Simulation summary

We ran r²SCAN on a neutral Mo vacancy (next to 2 Co, 10 Mo and 2 Ti) in intermetallic TiMo6Co (space group C2/m) (24-atom cell) and found that its average outward displacement of the defect's nearest neighbors is -0.020 Å and its largest atomic shift in the host crystal is 0.089 Å.

We ran r²SCAN on neutral antisite S on the Pb sublattice (site 2 of 3) in magnesium lead sulfide Mg2Pb5S7 (space group C2/m) (42-atom cell) and found that its average outward displacement of the defect's nearest neighbors is 0.069 Å and its largest atomic shift in the host crystal is 0.286 Å.

When neutral antisite Si on the Ge sublattice in GeSi8C (space group Cm) (60-atom cell) is calculated with r²SCAN, the average outward displacement of the defect's nearest neighbors is -0.031 Å and the largest atomic shift in the host crystal is 0.037 Å.

We ran HSE on a neutral O vacancy (3-fold site) in NiSeO3 (space group Pnma) (40-atom cell) (remark: not the ground state; doubtful: a label or description may not fit the structure that was computed) and found that its average outward displacement of the defect's nearest neighbors is -0.152 Å.

When a neutral Al-on-Mn antisite in MnFe2Al (space group F-43m) (32-atom cell) is calculated with r²SCAN, the average outward displacement of the defect's nearest neighbors is -0.001 Å and the largest atomic shift in the host crystal is 0.033 Å.

We ran r²SCAN on a neutral Si vacancy (site 2 of 2) in TiMoSi2C4 (space group P3m1) (32-atom cell) and found that its average outward displacement of the defect's nearest neighbors is 0.259 Å and its largest atomic shift in the host crystal is 0.303 Å.

We ran GGA-PBEsol on a neutral Pt vacancy (next to 6 Fe, 2 Ni and 4 Pt) in intermetallic Fe2CoPt5Ni2 (space group P2/m) (40-atom cell) and found that its average outward displacement of the defect's nearest neighbors is -0.052 Å and its largest atomic shift in the host crystal is 0.092 Å.

When a neutral Se vacancy in HfZr2S4Se2 (space group P-3m1) (63-atom cell) is calculated with r²SCAN+D3(BJ), the average outward displacement of the defect's nearest neighbors is 0.328 Å and the largest atomic shift in the host crystal is 0.331 Å.

We ran r²SCAN on a neutral Pt vacancy (site 1 of 4) in hafnium platinum antimonide Hf2Pt9Sb (space group P4/mmm) (24-atom cell) and found that its average outward displacement of the defect's nearest neighbors is -0.012 Å and its largest atomic shift in the host crystal is 0.049 Å.

We ran r²SCAN on a neutral Au vacancy in intermetallic ZrAuGaSn (space group Pmmm) (32-atom cell) and found that its average outward displacement of the defect's nearest neighbors is -0.036 Å and its largest atomic shift in the host crystal is 0.060 Å.

When a neutral Pd vacancy in intermetallic Pd2Au5Ag (space group Pbam) (32-atom cell) is calculated with r²SCAN, the average outward displacement of the defect's nearest neighbors is -0.030 Å and the largest atomic shift in the host crystal is 0.057 Å.

We ran r²SCAN on a neutral In vacancy (next to 6 Ca and 3 Zn) in intermetallic CaZnIn (space group P31m) (27-atom cell) and found that its average outward displacement of the defect's nearest neighbors is -0.029 Å and its largest atomic shift in the host crystal is 0.269 Å.

We ran r²SCAN on a neutral Ca vacancy in Ca2NI (space group P6_3/mmc) (32-atom cell) and found that its average outward displacement of the defect's nearest neighbors is 0.211 Å and its largest atomic shift in the host crystal is 0.212 Å.

When a neutral P vacancy (next to 2 Ga and 2 In) in InGa2P2Sb (space group Cm) (36-atom cell) is calculated with r²SCAN, the average outward displacement of the defect's nearest neighbors is -0.157 Å and the largest atomic shift in the host crystal is 0.470 Å.

We ran r²SCAN on a neutral Nb-on-W antisite in Ta3NbW2Ru2 (space group Pmm2) (32-atom cell) and found that its average outward displacement of the defect's nearest neighbors is 0.014 Å and its largest atomic shift in the host crystal is 0.017 Å.

We ran r²SCAN on a neutral Ga vacancy (site 3 of 4) in Ga6P2As3Sb (space group Pmm2) (24-atom cell) and found that its average outward displacement of the defect's nearest neighbors is -0.141 Å and its largest atomic shift in the host crystal is 0.235 Å.